4H-SiC, H–H defect pair (H_i–H_i), 4H polytype, charge -1, spin 1/2, about C1 symmetry, nucleus: C with 4 Si at 1.86 to 1.90 Å and 1 H at 2.00 Å, 2.0 Å from the atom with the most spin / DD-PBE0 on HSE06 geometries (remark: this charge is never the stable one) / isotropic ¹³C hyperfine coupling constant: 21.1 MHz / ¹³C anisotropic hyperfine parameter b (A∥ = a + 2b): 6.21 MHz / Voronoi atomic spin population ρ: 0.057 electrons